First-principles data

chalcopyrite BeGeAs2
functional: Boltzmann equation in r²SCAN
Wigner coherence term as a fraction of the total lattice thermal conductivity at 300 K (r2SCAN, Boltzmann transport): 0.30 %
lattice thermal conductivity anisotropy ratio κ_max/κ_min at 300 K (BTE, r2SCAN): 1.03
minimum over directions of the lattice thermal conductivity κl at 300 K from r2SCAN Boltzmann transport: 45.22 W m⁻¹ K⁻¹
r2SCAN average phonon linewidth-to-frequency ratio at 300 K: 0.2 %
lattice thermal conductivity (κxx + κyy + κzz)/3 at 300 K (r2SCAN, BTE): 46.00 W m⁻¹ K⁻¹

LaAsP4 (P21/m)
functional: Boltzmann equation in r²SCAN
Wigner coherence term as a fraction of the total lattice thermal conductivity at 300 K (r2SCAN, Boltzmann transport): 2.11 %
lattice thermal conductivity anisotropy ratio κ_max/κ_min at 300 K (BTE, r2SCAN): 2.48
minimum over directions of the lattice thermal conductivity κl at 300 K from r2SCAN Boltzmann transport: 2.24 W m⁻¹ K⁻¹
mean phonon Γ/ω at 300 K (r2SCAN BTE): 1.15 %
lattice thermal conductivity (κxx + κyy + κzz)/3 at 300 K (r2SCAN, BTE): 4.20 W m⁻¹ K⁻¹

AlSe (R3m)
functional: Boltzmann equation in r²SCAN+rVV10
Wigner coherence term as a fraction of the total lattice thermal conductivity at 300 K (r2SCAN, Boltzmann transport): 0.12 %
lattice thermal conductivity anisotropy ratio κ_max/κ_min at 300 K (BTE, r2SCAN): 18.25
minimum over directions of the lattice thermal conductivity κl at 300 K from r2SCAN Boltzmann transport: 1.92 W m⁻¹ K⁻¹
mean phonon Γ/ω at 300 K (r2SCAN BTE): 0.61 %
lattice thermal conductivity (κxx + κyy + κzz)/3 at 300 K (r2SCAN, BTE): 23.96 W m⁻¹ K⁻¹
average κ_lat (r2SCAN+vdW, 300 K, grain size 20 nm): 4.65 W m⁻¹ K⁻¹

hexagonal lanthanum oxysulfide
functional: Boltzmann equation in r²SCAN
Wigner coherence term as a fraction of the total lattice thermal conductivity at 300 K (r2SCAN, Boltzmann transport): 1.00 %
lattice thermal conductivity anisotropy ratio κ_max/κ_min at 300 K (BTE, r2SCAN): 1.36
minimum over directions of the lattice thermal conductivity κl at 300 K from r2SCAN Boltzmann transport: 8.64 W m⁻¹ K⁻¹
mean phonon Γ/ω at 300 K (r2SCAN BTE): 1.70 %
lattice thermal conductivity (κxx + κyy + κzz)/3 at 300 K (r2SCAN, BTE): 10.69 W m⁻¹ K⁻¹
r²SCAN κl,avg at T = 300 K and grain size d = 20 nm: 3.38 W m⁻¹ K⁻¹
lab value: thermal conductivity = 0.05 W/(cm K) (hexagonal, single crystal)

Zn2PN3 (Cmc21)
functional: Boltzmann equation in r²SCAN
Wigner coherence term as a fraction of the total lattice thermal conductivity at 300 K (r2SCAN, Boltzmann transport): 1.00 %
lattice thermal conductivity anisotropy ratio κ_max/κ_min at 300 K (BTE, r2SCAN): 1.26
minimum over directions of the lattice thermal conductivity κl at 300 K from r2SCAN Boltzmann transport: 26.75 W m⁻¹ K⁻¹
mean phonon Γ/ω at 300 K (r2SCAN BTE): 1.10 %
mean phonon thermal conductivity at 300 K calculated with the r2SCAN functional: 30.0 W m⁻¹ K⁻¹

Zr3PtC (Cmcm)
functional: Boltzmann equation in r²SCAN
Wigner coherence term as a fraction of the total lattice thermal conductivity at 300 K (r2SCAN, Boltzmann transport): 2.01 %
mean phonon Γ/ω at 300 K (r2SCAN BTE): 0.89 %

Ho6WO12 (R-3)
functional: Boltzmann equation in r²SCAN
Wigner coherence term as a fraction of the total lattice thermal conductivity at 300 K (r2SCAN, Boltzmann transport): 11.00 %
lattice thermal conductivity anisotropy ratio κ_max/κ_min at 300 K (BTE, r2SCAN): 1.32
minimum over directions of the lattice thermal conductivity κl at 300 K from r2SCAN Boltzmann transport: 3.85 W m⁻¹ K⁻¹
mean phonon Γ/ω at 300 K (r2SCAN BTE): 2.40 %
mean phonon thermal conductivity at 300 K calculated with the r2SCAN functional: 4.26 W m⁻¹ K⁻¹

wurtzite-stannite copper zinc germanium sulfide
functional: Boltzmann equation in r²SCAN
Wigner coherence term as a fraction of the total lattice thermal conductivity at 300 K (r2SCAN, Boltzmann transport): 2.00 %
lattice thermal conductivity anisotropy ratio κ_max/κ_min at 300 K (BTE, r2SCAN): 1.21
minimum over directions of the lattice thermal conductivity κl at 300 K from r2SCAN Boltzmann transport: 7.66 W m⁻¹ K⁻¹
mean phonon Γ/ω at 300 K (r2SCAN BTE): 2.60 %
lattice thermal conductivity (κxx + κyy + κzz)/3 at 300 K (r2SCAN, BTE): 8.58 W m⁻¹ K⁻¹